{"compound": "hexagonal O4 Pb3 Ra1", "space_group": "P-62c", "method": "r2SCAN", "energy of formation [eV/atom]": -1.65}
{"compound": "monoclinic Ag1 Cl6 Sb1 Tl2", "space_group": "P2₁/c", "method": "r2SCAN+rVV10", "energy of formation [eV/atom]": -1.07}
{"compound": "monoclinic Ir1 La2 O6", "space_group": "P2₁/c", "method": "r2SCAN", "energy of formation [eV/atom]": -2.48}
{"compound": "Ca4Mn3SbO12", "space_group": "P-1", "method": "r2SCAN+U", "energy of formation [eV/atom]": -2.53}
{"compound": "Ag5GeO4", "space_group": "P21/c", "method": "r2SCAN", "energy of formation [eV/atom]": -0.65}
{"compound": "hexagonal C2 In1 Ti3", "space_group": "P6₃/mmc", "method": "r2SCAN", "energy of formation [eV/atom]": -0.89}
{"compound": "orthorhombic Co1 Pr1 Sb3", "space_group": "Pbcm", "method": "r2SCAN", "energy of formation [eV/atom]": -0.59}
{"compound": "monoclinic Ni1 Sc2 Si1", "space_group": "P2₁/m", "method": "r2SCAN", "energy of formation [eV/atom]": -0.70}